Simulation summary

LAK on r²SCAN geometries predicts that an In atom (bonded to 5 O at 2.10 to 2.21 Å) in a-InGaO (In:Ga = 1:2) (melt-quench model no. 8, without defects) (remark: such values missed their lab check, which had only other elements; a learned potential made the glass) has a ¹¹⁵In NMR quadrupolar coupling parameter C_Q of -188 MHz.